Calculated properties

- Al4N3P (space group I-42m, #121): HLE17 directionally averaged hole effective mass (harmonic mean) 0.909 m_e
- K2Al2SeS3 (space group P1, #1): WC directionally averaged hole effective mass (harmonic mean) 2.496 m_e, ΔE_mix vs. C2 KAlS2 and C2 KAlSe2 -1.484 meV/atom
- NaAgLiRhH6 (space group F-43m, #216): DFT (r2SCAN) directionally averaged hole effective mass (harmonic mean) 0.948 m_e, maximum zone-centre phonon frequency ω_max of the modelled cell 2058 1/cm
- Na3Ba2CaP2Bi (space group Amm2): AM05 directionally averaged hole effective mass (harmonic mean) 0.281 m_e
- ordered BeSe0.5Te0.5 (space group I-42d, #122): DFT (r2SCAN) directionally averaged hole effective mass (harmonic mean) 0.423 m_e
- BeCdHgZnS4 (space group Pm, #6): DFT (PBEsol) directionally averaged hole effective mass (harmonic mean) 0.345 m_e, arithmetic mean of the Voigt and Reuss shear moduli 27.13 GPa, VRH Young's modulus 72.28 GPa, νH 0.332, polycrystalline longitudinal sound velocity 4.537 km/s
- K3PbSe3 (space group C2/m, #12): TASK (remark: doubtful) directionally averaged hole effective mass (harmonic mean) 0.714 m_e
- CdZn2S3 (space group P3m1, #156), +2.4% (11-20) biaxial strain: GLLB-SC directionally averaged hole effective mass (harmonic mean) 0.507 m_e